DFT results

## gaseous Ag(dmae), name: (2-dimethylaminoethoxo)silver
ωB97M-V//ωB97X-D3(BJ) results
remark: not checked against measurements; the ion is at best metastable
ionization energy (adiabatic): 7.15 eV

## gaseous Co(EtCp)F, name: (ethylcyclopentadienyl)fluorocobalt
PBE0-D3(BJ)//ωB97X-D3(BJ) results
remark: not checked against measurements; a ground state's spin is unsure
ionization energy (adiabatic): 8.03 eV

## gaseous VHEt2, name: diethylhydridovanadium
ωB97M-V//ωB97X-D3(BJ) results
remark: not checked against measurements; a ground state's spin is unsure
IP_ad (cation rearranges during geometry optimization): 6.58 eV

## gaseous SbCl2(NEt2), name: dichloro(diethylamido)antimony
PBE0-D3(BJ)//ωB97X-D3(BJ) results
remark: not checked against measurements; the ion is at best metastable
ionization energy (adiabatic): 7.79 eV

## gaseous AsMe(OSiMe3), name: methyl(trimethylsiloxo)arsenic
ωB97M-V//ωB97X-D3(BJ) results
remark: not checked against measurements
ionization energy (adiabatic): 7.06 eV

## gaseous MnCp(PH3), name: (cyclopentadienyl)(phosphine)manganese
ωB97M-V//ωB97X-D3(BJ) results
remark: not checked against measurements
ionization energy (adiabatic): 5.05 eV

## gaseous Ni(allyl)(hfac), name: (allyl)(hexafluoroacetylacetonato)nickel
B2GP-PLYP-D3(BJ)//ωB97X-D3(BJ) results
remark: not checked against measurements
IP_ad (cation rearranges during geometry optimization): 8.24 eV
electron affinity (vertical): 0.67 eV
AEA: 1.15 eV
anion VDE: 1.41 eV

## gaseous Sc(iPr)2, name: diisopropylscandium
ωB97M-V//ωB97X-D3(BJ) results
remark: not checked against measurements
IP_ad (cation rearranges during geometry optimization): 4.72 eV

## gaseous LaCl(NiPr2), name: chloro(diisopropylamido)lanthanum
ωB97M-V//ωB97X-D3(BJ) results
remark: not checked against measurements
ionization energy (adiabatic): 4.80 eV

## gaseous CoCp(C2Me2), name: (2-butyne)(cyclopentadienyl)cobalt
ωB97M-V//ωB97X-D3(BJ) results
remark: not checked against measurements; a ground state's spin is unsure
ionization energy (adiabatic): 6.52 eV
electron affinity (vertical): 0.30 eV
AEA: 0.62 eV

## gaseous Ti(allyl)Cl3, name: (allyl)trichlorotitanium
ωB97M-V//ωB97X-D3(BJ) results
remark: not checked against measurements; unsure, as CCSD(T) disagrees
IP_ad (cation rearranges during geometry optimization): 8.49 eV

## gaseous SeCl(NiPr2), name: chloro(diisopropylamido)selenium
ωB97M-V//ωB97X-D3(BJ) results
remark: not checked against measurements; the ion is at best metastable
ionization energy (adiabatic): 7.83 eV

## gaseous TeH(OtBu), name: (tert-butoxo)hydridotellurium
r²SCAN-D4//ωB97X-D3(BJ) results
remark: not checked against measurements; the ion is at best metastable
ionization energy (adiabatic): 7.76 eV

## gaseous Sn(allyl)Cl3, name: (allyl)trichlorotin
ωB97M-V//ωB97X-D3(BJ) results
remark: not checked against measurements
ionization energy (adiabatic): 9.03 eV

## gaseous NbCl4(NHMe2), name: tetrachloro(dimethylamine)niobium
ωB97M-V//ωB97X-D3(BJ) results
remark: not checked against measurements
ionization energy (adiabatic): 7.41 eV